r2SCAN+SOC predicts that Ag<sub>3</sub>Te in #221 (remark: doubtful) has a N(E) within ~0.4 eV of E<sub>F</sub> of 0.209 states/eV per atom.
HSE03 predicts that the (101) surface of Zr4CoPt in P4/mcc (8.3 Å film) has a N(E) within ~0.2 eV of E<sub>F</sub> of 0.858 states/eV per atom.
PBEsol predicts that a (110)-oriented La<sub>3</sub>Pt<sub>2</sub>Si<sub>4</sub> surface in #12 (film 7.8 angstroms in thickness) has a specific surface energy of 1.39 J m⁻².
vdW-DF3-opt2 predicts that Pt<sub>5</sub>Cu<sub>6</sub>Zn in #71 has a computed E<sub>g</sub> of 0.00 eV.
HSE06 predicts that a (11-20)-oriented Rh<sub>3</sub>Cu surface in #187 (film 6.7 angstroms in thickness) (remark: doubtful: it includes the strain energy of another functional's geometry) has a specific surface energy of 2.21 J m⁻².
PBEsol predicts that a (010)-oriented slab of La<sub>6</sub>AgIn<sub>5</sub> (approx. thickness: 8 Å, orientation: {110} (parent cubic basis), substitution: Al for outermost In) has a computed E<sub>g</sub> of 0.00 eV.
rMGGAC gives Se substituting for O in rutile VO2 in P42/mnm (25% Se) (remark: doubtful: the run may have ended in a false, metastable or unconverged electronic or spin state) a N(E) within ~0.4 eV of E<sub>F</sub> of 0.449 states/eV per atom, a near-E<sub>F</sub> spin polarization of 80.24 %, a net magnetic moment of the simulation cell (spin only) of 2.394 μB and a maximum site-projected spin moment of 1.486 μB.
PBEsol gives substitutional gold on the aluminum site in G-phase MnAl<sub>12</sub> (8.33% Au doping) a N(E) within ~0.4 eV of E<sub>F</sub> of 0.437 states/eV per atom.
vdW-DF2 predicts that the (11-20) surface of Ti4GeC2Bi in P-6m2 (6.3 Å film) (remark: doubtful: it includes the strain energy of another functional's geometry) has a specific surface energy of 1.34 J m⁻².
r2SCAN predicts that a neutral vacant beryllium site (site 2 of 2) in BeCdZn<sub>2</sub>S<sub>4</sub> in #8 (32 atoms/cell) has an average outward movement of the atoms coordinating the defect site of 0.152 Å and a maximum host-atom displacement Δr<sub>max</sub> of 0.311 Å.
PBEsol predicts that a (110)-oriented PuRu surface in #221 (film 7.0 angstroms in thickness) (remark: doubtful) has a vacuum work function of 3.26 eV.
AM05 gives substitutional tantalum on the yttrium site in Mg<sub>7</sub>Y<sub>3</sub>Ru in #194 (sublattice concentration 1/12) a N(E) within ~0.4 eV of E<sub>F</sub> of 0.664 states/eV per atom.
HSE06 predicts that a (110)-oriented ZrPbO<sub>4</sub> surface in #88 (film 3.7 angstroms in thickness) has an electron affinity (EA) of 5.16 eV.
PBEsol gives Hg substituting for In (site 1 of 5) in In5AlP5As in Pm (1 in 20) a computed largest eigenvalue gap in the neighborhood of the Fermi level of 0.628 eV and a computed energy gap between occupied and unoccupied states of 0.000 eV.
r2SCAN predicts that the (100) surface of Ag2CuSn in Pmmn (6.9 Å film) has a vacuum work function of 4.53 eV.
PBEsol gives a (11-20)-oriented Ca<sub>2</sub>NH surface in #166 (film 7.1 angstroms in thickness) an electron affinity (EA) of 1.51 eV.
r2SCAN predicts that a (100)-oriented EuZnSbF surface in #129 (film 8.5 angstroms in thickness) has a magnetization M of 1.75 Bohr magnetons per atom.
r2SCAN gives substitutional platinum on the iridium site in A15 Cr<sub>3</sub>Ir (sublattice concentration 1/8) a N(E) within ~0.4 eV of E<sub>F</sub> of 1.307 states/eV per atom.
PBEsol gives HfVO<sub>4</sub> in #47 a N(E) within ~0.4 eV of E<sub>F</sub> of 0.413 states/eV per atom, a near-E<sub>F</sub> spin polarization of 97.67 %, a Hill shear modulus of 94.99 GPa, an E<sub>VRH</sub> of 249.7 GPa, a maximum site-projected spin moment of 0.964 μB and a Poisson's ratio (Hill) of 0.314.
PBEsol gives a (100)-oriented Zr<sub>3</sub>GaO surface in #63 (film 6.9 angstroms in thickness) a N(E) within ~0.2 eV of E<sub>F</sub> of 0.763 states/eV per atom.
r2SCAN predicts that the (11-20) surface of KAuCl2 in P63/mmc (7.4 Å film) has a specific surface energy of 0.12 J m⁻².
r2SCAN+D3(BJ) predicts that CaCu<sub>2</sub>Sb<sub>2</sub>O<sub>4</sub>Se<sub>2</sub> in #139 has a N(E) within ~0.4 eV of E<sub>F</sub> of 0.343 states/eV per atom.
HSE06 gives substitutional magnesium on the scandium site (next to 12 Al, 1 Hf and 3 Sc) in Sc<sub>3</sub>HfAl<sub>8</sub> in #160 (sublattice concentration 1/12) a ΔE<sub>sub</sub> of 1.65 eV.
HSE06 predicts that a neutral interstitial lithium atom in PuO<sub>2</sub> in #225 (24 atoms/cell) (remark: doubtful) has a near-E<sub>F</sub> spin polarization of 100 %.
r2SCAN predicts that a (100)-oriented In<sub>3</sub>Al<sub>2</sub>AsSb<sub>4</sub> surface in #5 (film 9.9 angstroms in thickness) has an ionization potential (IP) of 5.00 eV.
HSE06 gives the (110) surface of Sr5AgZn4 in P4/mmm (10.7 Å film) (remark: doubtful: it includes the strain energy of another functional's geometry) a specific surface energy of 0.51 J m⁻².
r2SCAN predicts that substitutional silicon on the phosphorus site in SrRuP<sub>2</sub>O<sub>8</sub> in #12 (sublattice concentration 1/6) has a lattice parameter a of 7.995 Å, a b of 5.235 Å, a unit cell dimension c of 7.422 Å, a doped-site bond distance d<sub>avg</sub>, averaged over the 4 nearest neighbours of 1.623 Å and a relative change in volume per atom of 0.715 %.
rev-vdW-DF2 gives a (001)-oriented Co<sub>2</sub>Ge surface in #129 (film 17.5 angstroms in thickness) a magnetization M of 0.65 Bohr magnetons per atom.
HSEsol gives a neutral In vacancy (next to 12 Cu) in NiCu5In2 in P4/mmm (32-atom cell) a N(E) within ~0.4 eV of E<sub>F</sub> of 0.288 states/eV per atom.
vdW-DF predicts that a (110)-oriented slab of Ti<sub>4</sub>IrCu (t ≈ 8 Å, outermost Cu atoms replaced with Au) has a magnetization M of 0.17 Bohr magnetons per atom.
r2SCAN+D3(BJ) predicts that substitutional bromine on the sulfur site (site 4 of 8) in WMo<sub>2</sub>VS<sub>8</sub> in #156 (sublattice concentration 1/24) has a N(E) within ~0.4 eV of E<sub>F</sub> of 0.124 states/eV per atom, a near-E<sub>F</sub> spin polarization of -55.25 %, a net magnetic moment of the simulation cell (spin only) of 1.738 μB and a maximum site-projected spin moment of 0.574 μB.
r2SCAN predicts that Ir<sub>3</sub>Co in #44 has a magnetization M of 0.76 Bohr magnetons per atom.